the reaction Al(CH3CH(CH2)CH3)2* + CuI* → Al(CH3CH(CH2)CH3)2I* + Cu* on Al/Cu-terminated η2-CuAl(001) (axes b < c < a) / rev-vdW-DF2 / Cu-I distance in the transition state (breaking bond) 3.38 Å / Al-I distance in the transition state (forming bond) 4.01 Å / magnitude of the transition state's imaginary frequency (rigid slab) 11 cm-1 / net Bader charge on the adsorbate in the transition state -0.91 e / zero-point correction to the forward barrier -0.04 eV